YRh4B4 (space group P42/nmc) (r2SCAN-relaxed structure) was studied in r2SCAN + spin-orbit coupling + Boltzmann transport with a constant relaxation time (remark: the same calculation in r2SCAN missed its lab check on Hall coefficients for a constant mean free path), where its ordinary weak-field Hall coefficient at 295 K (negative if electron-like) (field along a) equals -0.672 ×10⁻¹⁰ m³/C, its ordinary weak-field Hall coefficient at 295 K (negative if electron-like) (field along c) equals -3.00 ×10⁻¹⁰ m³/C and its ordinary weak-field Hall coefficient at 295 K (negative if electron-like) (averaged over directions) equals -1.45 ×10⁻¹⁰ m³/C.
Y3Ni4B4C3 (space group I4/mmm) (r2SCAN-relaxed structure) was studied in HSE06 + Boltzmann transport with a constant relaxation time (remark: the same calculation in r2SCAN missed its lab check on Hall coefficients for a constant mean free path), where its ordinary weak-field Hall coefficient at 295 K (negative if electron-like) (field along a) equals -4.96 ×10⁻¹⁰ m³/C, its ordinary weak-field Hall coefficient at 295 K (negative if electron-like) (field along c) equals -3.44 ×10⁻¹⁰ m³/C and its ordinary weak-field Hall coefficient at 295 K (negative if electron-like) (averaged over directions) equals -4.46 ×10⁻¹⁰ m³/C.
Within HSE06 + Boltzmann transport with a constant mean free path, WC-type niobium nitride (r2SCAN-relaxed structure) (remark: the same calculation in r2SCAN missed its lab check; its Fermi surface is small, so slight doping could change this greatly) is found to have an ordinary weak-field Hall coefficient at 295 K (negative if electron-like) (field along a) of 80.3 ×10⁻¹⁰ m³/C, an ordinary weak-field Hall coefficient at 295 K (negative if electron-like) (field along c) of 75.6 ×10⁻¹⁰ m³/C and an ordinary weak-field Hall coefficient at 295 K (negative if electron-like) (averaged over directions) of 78.7 ×10⁻¹⁰ m³/C.
Within LAK + Boltzmann transport with a constant relaxation time, YGaI (space group P-3m1) (r2SCAN-relaxed structure) (remark: the same calculation in r2SCAN missed its lab check on Hall coefficients for a constant mean free path; without dispersion, so weakly bound layers or chains may lie too far apart; so anisotropic that a polycrystal's value can lie far from the mean) is found to have an ordinary weak-field Hall coefficient at 295 K (negative if electron-like) (field along a) of 43.9 ×10⁻¹⁰ m³/C, an ordinary weak-field Hall coefficient at 295 K (negative if electron-like) (field along c) of -57.1 ×10⁻¹⁰ m³/C and an ordinary weak-field Hall coefficient at 295 K (negative if electron-like) (averaged over directions) of 10.2 ×10⁻¹⁰ m³/C.
Within r2SCAN + Boltzmann transport with a constant relaxation time, CaPd2P2 (space group I4/mmm) (r2SCAN-relaxed structure) (remark: this method missed its lab check on Hall coefficients for a constant mean free path; the mean Hall coefficient's sign depends on the scattering that is assumed) is found to have an ordinary weak-field Hall coefficient at 295 K (negative if electron-like) (field along a) of -0.783 ×10⁻¹⁰ m³/C, an ordinary weak-field Hall coefficient at 295 K (negative if electron-like) (field along c) of 0.563 ×10⁻¹⁰ m³/C and an ordinary weak-field Hall coefficient at 295 K (negative if electron-like) (averaged over directions) of -0.334 ×10⁻¹⁰ m³/C.
CaAu2Si2 (space group I4/mmm) (r2SCAN-relaxed structure) was studied in LAK + Boltzmann transport with a constant mean free path (remark: the same calculation in r2SCAN missed its lab check), where its ordinary weak-field Hall coefficient at 295 K (negative if electron-like) (field along a) equals -0.508 ×10⁻¹⁰ m³/C, its ordinary weak-field Hall coefficient at 295 K (negative if electron-like) (field along c) equals -0.392 ×10⁻¹⁰ m³/C and its ordinary weak-field Hall coefficient at 295 K (negative if electron-like) (averaged over directions) equals -0.469 ×10⁻¹⁰ m³/C.
Au2HfAl (space group Fm-3m) was studied in RPBE + Boltzmann transport with electron-phonon scattering (remark: the same calculation in r2SCAN missed its lab check on Hall coefficients for a constant mean free path; the lattice has imaginary phonons at 295 K in one or more functionals), where its ordinary weak-field Hall coefficient at 295 K (negative if electron-like) equals -3.94 ×10⁻¹⁰ m³/C and its phonon-limited Hall mobility at 295 K equals 13 cm²/(V s).
LaRu2Al2B (space group P4/mmm) (r2SCAN-relaxed structure) was studied in HSE06 + Boltzmann transport with a constant mean free path (remark: the same calculation in r2SCAN missed its lab check), where its ordinary weak-field Hall coefficient at 295 K (negative if electron-like) (field along a) equals 8.28 ×10⁻¹⁰ m³/C, its ordinary weak-field Hall coefficient at 295 K (negative if electron-like) (field along c) equals 0.647 ×10⁻¹⁰ m³/C and its ordinary weak-field Hall coefficient at 295 K (negative if electron-like) (averaged over directions) equals 5.73 ×10⁻¹⁰ m³/C.